B2GP-PLYP-D3(BJ)//ωB97X-D3(BJ) gives dissociative ionization of gaseous SiCl₃(NSi₂H₆) by electron impact to give SiCl₃, rearranged NSi₂H₆⁺ and 2 outgoing electrons (remark: not checked against measurements) a thermochemical onset at 0 K of 10.71 eV.
PBE0-D3(BJ)//ωB97X-D3(BJ) predicts that the gas-phase dissociative electron attachment e⁻ + MoO(acac) → MoO⁻ + acac (acac: acetylacetonato) (remark: not checked against measurements; a ground state's spin is unsure) has a thermochemical onset at 0 K of 4.07 eV.
r2SCAN-D4//ωB97X-D3(BJ) gives F-atom loss on electron ionization of gaseous ZrF₄(C₂H₄) (products: ZrF₃(C₂H₄)⁺ + F + 2 e⁻) (remark: not checked against measurements) a thermochemical onset at 0 K of 13.07 eV.
PBE0-D3(BJ)//ωB97X-D3(BJ) gives the gas-phase reaction e + GeF₃I → GeF₃ + I⁺ + 2e (remark: not checked against measurements) a thermochemical onset at 0 K of 13.09 eV.
CCSD(T)//ωB97X-D3(BJ) predicts that the gas-phase ion-pair formation e⁻ + AlMe(iBu) → Al(iBu)⁺ + CH3⁻ + e⁻ (remark: not checked against measurements) has a thermochemical onset at 0 K of 9.15 eV.
ωB97M-V//ωB97X-D3(BJ) predicts that the gas-phase DEA channel GeH₂(NH₃) + e⁻ → GeH(NH₃)⁻ (as loosely bound fragments) + H (remark: not checked against measurements) has a thermochemical onset at 0 K of 2.51 eV.
r2SCAN-D4//ωB97X-D3(BJ) predicts that the gas-phase dissociative electron attachment e⁻ + MgCl(NEt2) → Mg(NEt2) + Cl⁻ (remark: not checked against measurements) has a thermochemical onset at 0 K of 1.28 eV.
r2SCAN-D4//ωB97X-D3(BJ) predicts that the gas-phase dissociative ionization e⁻ + SiF2(OiPr) → SiF2 + OiPr⁺ (rearranged) + 2 e⁻ (remark: not checked against measurements) has a thermochemical onset at 0 K of 8.75 eV.
ωB97M-V//ωB97X-D3(BJ) predicts that the gas-phase dissociative ionization e⁻ + Mo(CO)2(PF3) → Mo(CO)(PF3) + CO⁺ + 2 e⁻ (remark: not checked against measurements; a ground state's spin is unsure) has a thermochemical onset at 0 K of 16.67 eV.
ωB97M-V//ωB97X-D3(BJ) gives O-atom loss on electron ionization of gaseous Ir(O)H₂ (products: IrH₂⁺ + O + 2 e⁻) (remark: not checked against measurements) a thermochemical onset at 0 K of 13.16 eV.
B2GP-PLYP-D3(BJ)//ωB97X-D3(BJ) predicts that the gas-phase ion-pair formation e⁻ + HfCp2Me → HfCp2⁺ + CH3⁻ + e⁻ (remark: not checked against measurements) has a thermochemical onset at 0 K of 8.55 eV.
B2GP-PLYP-D3(BJ)//ωB97X-D3(BJ) gives the gas-phase dissociative electron attachment e⁻ + OtBu → tBu + O⁻ (parent molecule: tert-butoxyl radical) (remark: not checked against measurements) a thermochemical onset at 0 K of 2.42 eV.
CCSD(T)//ωB97X-D3(BJ) predicts that gas-phase OH⁺ formation via e⁻ + FSO₃H → SO₂F + OH⁺ + 2e⁻ (parent molecule: fluorosulfonic acid) (remark: not checked against measurements) has a thermochemical onset at 0 K of 16.87 eV.
r2SCAN-D4//ωB97X-D3(BJ) gives dissociative ionization of gaseous MnI by electron impact to give Mn + I⁺ + 2 e⁻ (remark: not checked against measurements; includes a large, rough spin-orbit shift) a thermochemical onset at 0 K of 13.19 eV.
ωB97M-V//ωB97X-D3(BJ) predicts that the gas-phase dissociative ionization e⁻ + Cu(hfac)(vtms) → Cu(vtms) + hfac⁺ (rearranged) + 2 e⁻ (hfac: hexafluoroacetylacetonato, vtms: vinyltrimethylsilane) (remark: not checked against measurements) has a thermochemical onset at 0 K of 15.14 eV.
B2GP-PLYP-D3(BJ)//ωB97X-D3(BJ) gives the gas-phase dissociative ionization e⁻ + TaCl4(NHMe) → TaCl3(NHMe) + Cl⁺ + 2 e⁻ (remark: not checked against measurements) a thermochemical onset at 0 K of 16.84 eV.
ωB97M-V//ωB97X-D3(BJ) predicts that the gas-phase dissociative ionization e⁻ + SiF3(NEt2) → SiF3⁺ + NEt2 + 2 e⁻ (remark: not checked against measurements) has a thermochemical onset at 0 K of 13.57 eV.
PBE0-D3(BJ)//ωB97X-D3(BJ) predicts that the gas-phase dissociative ionization e⁻ + CrOF2 → CrF2⁺ + O + 2 e⁻ (remark: not checked against measurements) has a thermochemical onset at 0 K of 14.37 eV.
PBE0-D3(BJ)//ωB97X-D3(BJ) predicts that the gas-phase ion-pair formation e⁻ + Al(O)Me → AlMe⁺ + O⁻ + e⁻ (remark: not checked against measurements) has a thermochemical onset at 0 K of 11.33 eV.
B2GP-PLYP-D3(BJ)//ωB97X-D3(BJ) gives the gas-phase dissociative ionization e⁻ + FeBr(CO)2 → Fe(CO)2 + Br⁺ + 2 e⁻ (remark: not checked against measurements; the double hybrid and the other functionals disagree; a ground state's spin is unsure; spin-contaminated) a thermochemical onset at 0 K of 14.63 eV.
PBE0-D3(BJ)//ωB97X-D3(BJ) gives the gas-phase dissociative electron attachment e⁻ + BMe2(NSi2H6) → BMe(NSi2H6) + CH3⁻ (remark: not checked against measurements) a thermochemical onset at 0 K of 4.28 eV.
CCSD(T)//ωB97X-D3(BJ) predicts that the gas-phase dissociative electron attachment e⁻ + AlMe2(iBu) → AlMe(iBu) + CH3⁻ (remark: not checked against measurements) has a thermochemical onset at 0 K of 3.49 eV.
r2SCAN-D4//ωB97X-D3(BJ) gives the gas-phase dissociative ionization e⁻ + YCl2(OMe) → YCl(OMe) + Cl⁺ + 2 e⁻ (remark: not checked against measurements) a thermochemical onset at 0 K of 18.32 eV.
r2SCAN-D4//ωB97X-D3(BJ) gives the gas-phase ion-pair formation e⁻ + FeCl3 → FeCl2⁺ + Cl⁻ + e⁻ (remark: not checked against measurements) a thermochemical onset at 0 K of 8.97 eV.
ωB97M-V//ωB97X-D3(BJ) gives the gas-phase dissociative electron attachment e⁻ + (CH2SiCl2)2 → C2H3Cl4Si2 (SMILES Cl[Si]1(Cl)[CH][Si](Cl)(Cl)C1) + H⁻ (parent molecule: 1,1,3,3-tetrachloro-1,3-disilacyclobutane) (remark: not checked against measurements) a thermochemical onset at 0 K of 3.48 eV.
B2GP-PLYP-D3(BJ)//ωB97X-D3(BJ) gives electron-impact ion-pair formation from gas-phase MnI(CO)₅ giving Mn(CO)₅⁺ and I⁻ (remark: not checked against measurements) a thermochemical onset at 0 K of 7.34 eV.
ωB97M-V//ωB97X-D3(BJ) gives e + ZrO → Zr+ + O- + e (ion-pair production, gas phase) (remark: not checked against measurements; unsure, as CCSD(T) disagrees; a ground state's spin is unsure; spin-contaminated; an atom's spin-orbit lowering may be too small) a thermochemical onset at 0 K of 12.69 eV.
ωB97M-V//ωB97X-D3(BJ) gives the gas-phase dissociative electron attachment e⁻ + SiCl2(OtBu) → SiCl2⁻ + OtBu (remark: not checked against measurements) a thermochemical onset at 0 K of 1.88 eV.
ωB97M-V//ωB97X-D3(BJ) gives electron-impact ion-pair formation from gas-phase BFI giving BI⁺ and F⁻ (remark: not checked against measurements) a thermochemical onset at 0 K of 11.56 eV.
B2GP-PLYP-D3(BJ)//ωB97X-D3(BJ) gives gas-phase PH₃⁺ formation via e⁻ + AlH₂(PH₃) → AlH₂ + PH₃⁺ + 2e⁻ (remark: not checked against measurements) a thermochemical onset at 0 K of 10.26 eV.
ωB97M-V//ωB97X-D3(BJ) predicts that the gas-phase dissociative ionization e⁻ + EtSH → CH2SH⁺ + CH3 + 2 e⁻ (parent molecule: ethanethiol) (remark: not checked against measurements) has a thermochemical onset at 0 K of 11.06 eV.
PBE0-D3(BJ)//ωB97X-D3(BJ) gives the gas-phase ion-pair formation e⁻ + Si(vinyl)Cl2 → SiCl2⁻ + C2H3⁺ + e⁻ (remark: not checked against measurements) a thermochemical onset at 0 K of 9.90 eV.